Calculated properties

The Cu<sub>Ni</sub> defect (11-fold site) in Ge<sub>4</sub>HfNi<sub>6</sub> (P-6m2, No. 187) (1 in 18) was studied in HSE12s, where its near-Fermi-level density of states (DOS, window half-width ≈ 0.4 eV) equals 0.348 states/eV per atom. GeMnSi (Fmm2, No. 42) was studied in PBEsol, where its near-Fermi-level density of states (DOS, window half-width ≈ 0.4 eV) equals 0.376 states/eV per atom, its spin polarisation of the electronic states near the Fermi level equals 60.54 %, its largest atomic spin magnetic moment equals 1.074 μB, its magnetocrystalline anisotropy energy (MAE, easy axis positive) equals 0.013 meV atom⁻¹, its magnetocrystalline anisotropy constant K (K > 0 for an easy axis) equals 0.166 MJ/m³ and its orbital contribution to the magnetic moment of the most magnetic element equals 0.003 μB. The v<sub>Pd</sub>[0] defect in Ba<sub>2</sub>PdSr<sub>2</sub> (P4/mmm, No. 123) (30-atom cell) was studied in r²SCAN, where its near-Fermi-level density of states (DOS, window half-width ≈ 0.4 eV) equals 0.878 states/eV per atom. A substitutional rhenium impurity at the tin site in L12 SnNi3 (Pm-3m) (on 1 of 8 sublattice sites) was studied in HSE06, where its near-Fermi-level density of states (DOS, window half-width ≈ 0.4 eV) equals 0.365 states/eV per atom. Within PBEsol, Ba<sub>3</sub>CrN<sub>3</sub> (P6<sub>3</sub>/m, No. 176) is found to have a near-Fermi-level density of states (DOS, window half-width ≈ 0.4 eV) of 0.260 states/eV per atom. Within LDA, the Ag<sub>Ru</sub> defect in hcp Ru (P6<sub>3</sub>/mmc, No. 194) (2.78% Ag) is found to have a near-Fermi-level density of states (DOS, window half-width ≈ 0.4 eV) of 0.804 states/eV per atom. Ag<sub>8</sub>As<sub>2</sub>Sb (C2/m, No. 12) was studied in HSEsol+SOC, where its near-Fermi-level density of states (DOS, window half-width ≈ 0.4 eV) equals 0.188 states/eV per atom. Within LDA, ordered La<sub>3</sub>In<sub>0.75</sub>Al<sub>0.25</sub> (P4/mmm, No. 123) is found to have a near-Fermi-level density of states (DOS, window half-width ≈ 0.4 eV) of 1.178 states/eV per atom. Fe<sub>2</sub>Mg (Fd-3m, No. 227) was studied in HSE06, where its near-Fermi-level density of states (DOS, window half-width ≈ 0.4 eV) equals 0.507 states/eV per atom, its spin polarisation of the electronic states near the Fermi level equals -46.47 % and its largest atomic spin magnetic moment equals 2.979 μB. Within HISS, a neutral Mg-on-Zn antisite (site 2 of 4) in Mg3ScZn8 (P3m1) (36-atom cell) is found to have a near-Fermi-level density of states (DOS, window half-width ≈ 0.4 eV) of 0.271 states/eV per atom. Within r²SCAN, the Hf<sub>Ti</sub> defect in IrSiTi (Pnma, No. 62) (12.5% Hf) is found to have a near-Fermi-level density of states (DOS, window half-width ≈ 0.4 eV) of 0.588 states/eV per atom. Within PBEsol, the Sb<sub>Ge</sub> defect in GeMn<sub>2</sub> (P6<sub>3</sub>/mmc, No. 194) (1 in 12) is found to have a near-Fermi-level density of states (DOS, window half-width ≈ 0.4 eV) of 0.950 states/eV per atom, a spin polarisation of the electronic states near the Fermi level of -11.30 %, a total spin moment per cell of 48.71 μB and a largest atomic spin magnetic moment of 2.252 μB. Within r²SCAN, RuCo4Al5 (Cmmm) is found to have a near-Fermi-level density of states (DOS, window half-width ≈ 0.4 eV) of 0.308 states/eV per atom. Within PBEsol, a neutral Pt-on-Pd antisite in MgPt4Pd4 (I4/mmm) (27-atom cell) is found to have a near-Fermi-level density of states (DOS, window half-width ≈ 0.4 eV) of 1.038 states/eV per atom. The v<sub>S</sub>[0] defect (site 4 of 4) in MoS<sub>4</sub>Ta (P1, No. 1) (36-atom cell) was studied in optB88-vdW, where its near-Fermi-level density of states (DOS, window half-width ≈ 0.4 eV) equals 0.394 states/eV per atom. Re<sub>6</sub>SiTa<sub>5</sub> (Cmmm, No. 65) was studied in N12, where its near-Fermi-level density of states (DOS, window half-width ≈ 0.4 eV) equals 0.442 states/eV per atom. Within rMS-RPBEl, the W<sub>Cr</sub> defect (8-fold site) in Cr<sub>3</sub>Mo<sub>4</sub> (I4/mmm, No. 139) (1 in 15) is found to have a near-Fermi-level density of states (DOS, window half-width ≈ 0.4 eV) of 0.743 states/eV per atom. Within r2SCAN+D3(BJ)-ATM, the Pd<sub>Pt</sub> defect (site 1 of 4) in CuPt<sub>2</sub> (P3m1, No. 156) (1 in 24) is found to have a near-Fermi-level density of states (DOS, window half-width ≈ 0.4 eV) of 0.768 states/eV per atom. The Nb<sub>Ti</sub>[0] defect in Ge<sub>2</sub>Nb<sub>3</sub>SiTi<sub>3</sub> (P31m, No. 157) (27-atom cell) was studied in HSE06, where its near-Fermi-level density of states (DOS, window half-width ≈ 0.4 eV) equals 0.613 states/eV per atom. Within r2SCAN+SOC, Ni substituting for Pt (site 3 of 3) in Pt5P2 (C2/c) (10% Ni) is found to have a near-Fermi-level density of states (DOS, window half-width ≈ 0.4 eV) of 0.433 states/eV per atom. The Mg<sub>Hf</sub> defect in HfNi<sub>2</sub>Si<sub>2</sub> (I4/mmm, No. 139) (1 in 5) was studied in r²SCAN, where its near-Fermi-level density of states (DOS, window half-width ≈ 0.4 eV) equals 0.519 states/eV per atom. The Ge<sub>Al</sub> defect in Al<sub>2</sub>WZn (I4/mmm, No. 139) (1 in 18) was studied in PBEsol, where its near-Fermi-level density of states (DOS, window half-width ≈ 0.4 eV) equals 0.171 states/eV per atom. Within HSEsol, AgInScY (F-43m, No. 216) is found to have a near-Fermi-level density of states (DOS, window half-width ≈ 0.4 eV) of 0.531 states/eV per atom. Co<sub>3</sub>Mg<sub>4</sub>RhSi<sub>2</sub> (Amm2, No. 38) was studied in LDA, where its near-Fermi-level density of states (DOS, window half-width ≈ 0.4 eV) equals 0.556 states/eV per atom.